DFT results

## the reaction BHOH* → BOH* + H* on Ru(0001)
rev-vdW-DF2 results
remark: not checked against measurements; a bond is so stretched that an adsorbate may be little more than its pieces
reaction energy with each species adsorbed separately: -0.18 eV

## gas-phase dissociation MoCl(NCMe) → MoCl + MeCN, NCMe: acetonitrile
B2GP-PLYP-D3(BJ)//ωB97X-D3(BJ) results
remark: not checked against measurements; a ground state's spin is unsure
dissociation energy at 0 K: 1.46 eV